Simulation summary

| formula | space group | system | method | remark | result |
|---|---|---|---|---|---|
| Tl5Cl3Br2 | C2/m | - | DFT-PBEsol | - | polycrystalline transverse sound velocity 0.983 km/s; θD from the mean sound velocity 102.5 K |
| TiIrPdCu | F-43m | (110) surface, 6.4 Å film | HSE12s | doubtful: it includes the strain energy of another functional's geometry | surface energy 2.02 J m-2 |
| ZrAu2Ga | Fm-3m | (110) surface plane, 4.6 Å film | HISS | doubtful: it includes the strain energy of another functional's geometry | surface energy 1.17 J m-2 |
| La4GeP2Se | P2/m | neutral La_i defect, 32-atom cell | DFT-r2SCAN | - | largest host-atom relaxation distance 0.374 Å |
| HfZrSn2S8 | C2/m | As substituting for S (next to 1 Hf, 1 Sn and 1 Zr), 1 in 32 | DFT-PBEsol | - | net spin magnetic moment per cell 1.018 μ_B; highest spin moment of any atom 0.369 μ_B |
| Mo2C (dimolybdenum carbide) | P-31m | Si_C defect (site 1 of 2), 1 in 9 | DFT-r2SCAN | - | ΔE_sub 2.73 eV |
| Ti12PtIn3 | P4/mmm | neutral V_Ti defect (site 2 of 5), 32-atom cell | DFT-PBEsol | - | electronic DOS in a window of about ±0.4 eV centered on the Fermi energy 1.324 states/eV per atom |
| zircon gadolinium vanadate | - | Si_O defect, 1 in 24 | DFT-r2SCAN | - | net spin magnetic moment per cell 44 μ_B; highest spin moment of any atom 6.938 μ_B |
| Cd5Se2STe2 | Imm2 | - | DFT-r2SCAN | - | V/N 30.5 A^3/atom |
| La2BiTe | R-3m | Br substituting for Te, 1 in 7 | HISS | - | electronic DOS in a window of about ±0.4 eV centered on the Fermi energy 0.380 states/eV per atom |
| HgZnC4N4Se4 | I-4 | B_C defect, 1 in 8 | DFT-HSE06 | doubtful: it relaxed to a cell whose proportions differ from the given one's by over 8% | calculated max. energy gap near EF 2.285 eV; calculated energy of the lowest unoccupied state relative to the highest occupied state 1.226 eV; net spin magnetic moment per cell 1 μ_B; highest spin moment of any atom 0.294 μ_B |
| ordered InSe0.5S0.5 | - | 2D slab | WC | - | conduction band minimum below the vacuum level 4.46 eV |